Calculated properties

1. RhPt5Sn2 (Pbam): DFT (r2SCAN) n(Rh 4d) per atom summed over filled states 8.4, barycentre of the filled part of the Rh 4d band referenced to the Fermi energy -2.33 eV, n(Pt 5d) per atom summed over filled states 9.0, barycentre of the filled part of the Pt 5d band referenced to the Fermi energy -3.45 eV, n(Sn 5s) per atom summed over filled states 1.4, barycentre of the filled part of the Sn 5s band referenced to the Fermi energy -8.05 eV
2. Al2Sr3Ge4 (C2/m): DFT (r2SCAN) n(Al 3p) per atom summed over filled states 2.5, barycentre of the filled part of the Al 3p band referenced to the Fermi energy -3.38 eV, n(Ge 4s) per atom summed over filled states 1.4, barycentre of the filled part of the Ge 4s band referenced to the Fermi energy -9.21 eV, n(Ge 4p) per atom summed over filled states 3.3, barycentre of the filled part of the Ge 4p band referenced to the Fermi energy -3.16 eV
3. CaY2Zn (P4/mmm): DFT (r2SCAN) n(Y 4d) per atom summed over filled states 2.4, barycentre of the filled part of the Y 4d band referenced to the Fermi energy -1.22 eV, n(Zn 3d) per atom summed over filled states 9.9, barycentre of the filled part of the Zn 3d band referenced to the Fermi energy -7.20 eV
4. Sc3Ru2PdGa3 (P-62m): DFT (r2SCAN) n(Ga 4s) per atom summed over filled states 1.2, barycentre of the filled part of the Ga 4s band referenced to the Fermi energy -6.70 eV, n(Ga 4p) per atom summed over filled states 2.2, barycentre of the filled part of the Ga 4p band referenced to the Fermi energy -2.88 eV
5. Zr4Co7Ga6 (Im-3m): DFT (r2SCAN) n(Ga 4p) per atom summed over filled states 2.5, barycentre of the filled part of the Ga 4p band referenced to the Fermi energy -2.83 eV
6. GaTbRb2Si4O12 (C2/c): DFT (r2SCAN) n(Ga 4p) per atom summed over filled states 0.8, VBM-referenced center of mass of the occupied Ga 4p partial DOS -4.04 eV, n(Si 3p) per atom summed over filled states 0.9, VBM-referenced center of mass of the occupied Si 3p partial DOS -4.33 eV, n(O 2p) per atom summed over filled states 5.1, VBM-referenced center of mass of the occupied O 2p partial DOS -2.52 eV
7. Sc6CoNi2 (Immm): DFT (r2SCAN) n(Sc 3d) per atom summed over filled states 1.9, barycentre of the filled part of the Sc 3d band referenced to the Fermi energy -1.39 eV, n(Co 3d) per atom summed over filled states 7.9, barycentre of the filled part of the Co 3d band referenced to the Fermi energy -1.76 eV, n(Ni 3d) per atom summed over filled states 8.9, barycentre of the filled part of the Ni 3d band referenced to the Fermi energy -2.26 eV
8. AlCuFeTi (F-43m): DFT (r2SCAN) n(Al 3p) per atom summed over filled states 2.8, barycentre of the filled part of the Al 3p band referenced to the Fermi energy -3.25 eV
9. Ni2CoFe6Y3 (R-3m): DFT (r2SCAN) n(Y 4d) per atom summed over filled states 2.4, barycentre of the filled part of the Y 4d band referenced to the Fermi energy -2.23 eV, n(Fe 3d) per atom summed over filled states 6.7, barycentre of the filled part of the Fe 3d band referenced to the Fermi energy -2.67 eV, n(Co 3d) per atom summed over filled states 7.8, barycentre of the filled part of the Co 3d band referenced to the Fermi energy -2.31 eV
10. CdFr2Br2Cl2 (I4/mmm): r²SCAN+rVV10 n(Cd 4d) per atom summed over filled states 10, VBM-referenced center of mass of the occupied Cd 4d partial DOS -6.73 eV, n(Br 4p) per atom summed over filled states 5.7, VBM-referenced center of mass of the occupied Br 4p partial DOS -0.58 eV, n(Cl 3p) per atom summed over filled states 5.7, VBM-referenced center of mass of the occupied Cl 3p partial DOS -1.38 eV
11. Zn5AuZr6 (Immm): DFT (r2SCAN) n(Zr 4d) per atom summed over filled states 3.4, barycentre of the filled part of the Zr 4d band referenced to the Fermi energy -1.74 eV, n(Au 5d) per atom summed over filled states 9.5, barycentre of the filled part of the Au 5d band referenced to the Fermi energy -5.17 eV, n(Zn 3d) per atom summed over filled states 9.9, barycentre of the filled part of the Zn 3d band referenced to the Fermi energy -7.30 eV
12. In3Mg5Ba2 (Ibam): DFT (r2SCAN) n(Ba 5p) per atom summed over filled states 6.0, barycentre of the filled part of the Ba 5p band referenced to the Fermi energy -13.81 eV, n(In 5s) per atom summed over filled states 1.6, barycentre of the filled part of the In 5s band referenced to the Fermi energy -5.29 eV, n(In 5p) per atom summed over filled states 3.5, barycentre of the filled part of the In 5p band referenced to the Fermi energy -1.40 eV
13. ZrZnSr2Se5 (Cmc21): r²SCAN+rVV10 n(Zn 3d) per atom summed over filled states 10, VBM-referenced center of mass of the occupied Zn 3d partial DOS -6.44 eV, n(Zr 4d) per atom summed over filled states 2.6, n(Se 4p) per atom summed over filled states 5.0, VBM-referenced center of mass of the occupied Se 4p partial DOS -2.16 eV
14. TiTmGe (P4/nmm): DFT (r2SCAN) n(Tm 5d) per atom summed over filled states 2.1, barycentre of the filled part of the Tm 5d band referenced to the Fermi energy -2.07 eV, n(Ti 3d) per atom summed over filled states 2.9, barycentre of the filled part of the Ti 3d band referenced to the Fermi energy -1.41 eV, n(Ge 4s) per atom summed over filled states 1.3, barycentre of the filled part of the Ge 4s band referenced to the Fermi energy -8.76 eV
15. GaNi2Ho6 (Immm): DFT (r2SCAN) n(Ho 5d) per atom summed over filled states 2.1, barycentre of the filled part of the Ho 5d band referenced to the Fermi energy -1.65 eV, n(Ni 3d) per atom summed over filled states 8.8, barycentre of the filled part of the Ni 3d band referenced to the Fermi energy -2.16 eV, n(Ga 4s) per atom summed over filled states 1.2, barycentre of the filled part of the Ga 4s band referenced to the Fermi energy -6.31 eV
16. MgPdIn2 (Cmcm): DFT (r2SCAN) n(Pd 4d) per atom summed over filled states 9.4, barycentre of the filled part of the Pd 4d band referenced to the Fermi energy -3.48 eV, n(In 5s) per atom summed over filled states 1.2, barycentre of the filled part of the In 5s band referenced to the Fermi energy -5.80 eV, n(In 5p) per atom summed over filled states 2.4, barycentre of the filled part of the In 5p band referenced to the Fermi energy -3.27 eV
17. PdNaCsSb2 (Cmcm): r²SCAN+rVV10 n(Cs 5p) per atom summed over filled states 6.0, VBM-referenced center of mass of the occupied Cs 5p partial DOS -9.24 eV, n(Pd 4d) per atom summed over filled states 9.4, VBM-referenced center of mass of the occupied Pd 4d partial DOS -2.48 eV, n(Sb 5s) per atom summed over filled states 1.7, VBM-referenced center of mass of the occupied Sb 5s partial DOS -8.88 eV
18. CuCoLa2N (P4/mmm): DFT (r2SCAN) n(Cu 3d) per atom summed over filled states 9.7, barycentre of the filled part of the Cu 3d band referenced to the Fermi energy -3.07 eV, n(N 2p) per atom summed over filled states 4.1, barycentre of the filled part of the N 2p band referenced to the Fermi energy -4.30 eV
19. ZnIr2Sr2 (Immm): DFT (r2SCAN) n(Ir 5d) per atom summed over filled states 8.5, barycentre of the filled part of the Ir 5d band referenced to the Fermi energy -2.39 eV, n(Zn 3d) per atom summed over filled states 10, barycentre of the filled part of the Zn 3d band referenced to the Fermi energy -7.31 eV
20. Ga3CuTi12 (P4/mmm): DFT (r2SCAN) n(Ti 3d) per atom summed over filled states 3.0, barycentre of the filled part of the Ti 3d band referenced to the Fermi energy -1.27 eV, n(Cu 3d) per atom summed over filled states 9.6, barycentre of the filled part of the Cu 3d band referenced to the Fermi energy -3.22 eV, n(Ga 4s) per atom summed over filled states 1.2, barycentre of the filled part of the Ga 4s band referenced to the Fermi energy -7.04 eV
21. HfCuAl (P-62m): DFT (r2SCAN) n(Hf 5d) per atom summed over filled states 3.1, barycentre of the filled part of the Hf 5d band referenced to the Fermi energy -2.39 eV, n(Cu 3d) per atom summed over filled states 9.6, barycentre of the filled part of the Cu 3d band referenced to the Fermi energy -4.05 eV, n(Al 3p) per atom summed over filled states 2.6, barycentre of the filled part of the Al 3p band referenced to the Fermi energy -3.39 eV
22. Ni7Dy3B2 (P63/mmc): DFT (r2SCAN) n(Dy 5d) per atom summed over filled states 2.4, barycentre of the filled part of the Dy 5d band referenced to the Fermi energy -2.82 eV, n(Ni 3d) per atom summed over filled states 8.8, barycentre of the filled part of the Ni 3d band referenced to the Fermi energy -2.43 eV, n(B 2p) per atom summed over filled states 2.7, barycentre of the filled part of the B 2p band referenced to the Fermi energy -4.48 eV
23. Cu2MgBa (P63/mmc): DFT (r2SCAN) n(Ba 5p) per atom summed over filled states 6.0, barycentre of the filled part of the Ba 5p band referenced to the Fermi energy -14.18 eV, n(Cu 3d) per atom summed over filled states 9.9, barycentre of the filled part of the Cu 3d band referenced to the Fermi energy -3.00 eV
24. LaScGe2 (Pnma): DFT (r2SCAN) n(La 5d) per atom summed over filled states 2.2, barycentre of the filled part of the La 5d band referenced to the Fermi energy -2.26 eV, n(La 4f) per atom summed over filled states 0.2, barycentre of the filled part of the La 4f band referenced to the Fermi energy -1.55 eV, n(Sc 3d) per atom summed over filled states 1.8, barycentre of the filled part of the Sc 3d band referenced to the Fermi energy -1.54 eV
25. AgPtSr3 (Cmmm): DFT (r2SCAN) n(Pt 5d) per atom summed over filled states 9.6, barycentre of the filled part of the Pt 5d band referenced to the Fermi energy -2.84 eV, n(Ag 4d) per atom summed over filled states 9.9, barycentre of the filled part of the Ag 4d band referenced to the Fermi energy -4.65 eV
26. Y2GeNbN5 (Cmc21): DFT (r2SCAN) n(Nb 4d) per atom summed over filled states 2.9, VBM-referenced center of mass of the occupied Nb 4d partial DOS -3.62 eV, n(N 2p) per atom summed over filled states 4.2, VBM-referenced center of mass of the occupied N 2p partial DOS -2.67 eV
27. V2Au (C2/m): DFT (r2SCAN) n(V 3d) per atom summed over filled states 4.0, barycentre of the filled part of the V 3d band referenced to the Fermi energy -1.72 eV, n(Au 5d) per atom summed over filled states 9.6, barycentre of the filled part of the Au 5d band referenced to the Fermi energy -5.34 eV
28. BiPd9Hf2 (P4/mmm): DFT (r2SCAN) n(Bi 6p) per atom summed over filled states 3.1, barycentre of the filled part of the Bi 6p band referenced to the Fermi energy -4.41 eV
29. GaZn8Pt6 (R-3): DFT (r2SCAN) n(Pt 5d) per atom summed over filled states 9.3, barycentre of the filled part of the Pt 5d band referenced to the Fermi energy -3.42 eV, n(Zn 3d) per atom summed over filled states 10, barycentre of the filled part of the Zn 3d band referenced to the Fermi energy -7.22 eV, n(Ga 4s) per atom summed over filled states 1.3, barycentre of the filled part of the Ga 4s band referenced to the Fermi energy -7.14 eV
30. CdK2SbH (P21/m): r²SCAN+rVV10 n(K 3p) per atom summed over filled states 6.0, VBM-referenced center of mass of the occupied K 3p partial DOS -14.74 eV, n(Cd 4d) per atom summed over filled states 10, VBM-referenced center of mass of the occupied Cd 4d partial DOS -8.60 eV, n(Sb 5s) per atom summed over filled states 1.8, VBM-referenced center of mass of the occupied Sb 5s partial DOS -8.34 eV
31. Ni2MgSi2 (I4/mmm): DFT (r2SCAN) n(Ni 3d) per atom summed over filled states 8.9, barycentre of the filled part of the Ni 3d band referenced to the Fermi energy -2.65 eV, n(Si 3p) per atom summed over filled states 3.4, barycentre of the filled part of the Si 3p band referenced to the Fermi energy -4.11 eV
32. Al3Rh2Hf3 (P-62m): DFT (r2SCAN) n(Hf 5d) per atom summed over filled states 3.0, barycentre of the filled part of the Hf 5d band referenced to the Fermi energy -2.69 eV, n(Rh 4d) per atom summed over filled states 8.3, barycentre of the filled part of the Rh 4d band referenced to the Fermi energy -3.31 eV, n(Al 3p) per atom summed over filled states 2.3, barycentre of the filled part of the Al 3p band referenced to the Fermi energy -2.89 eV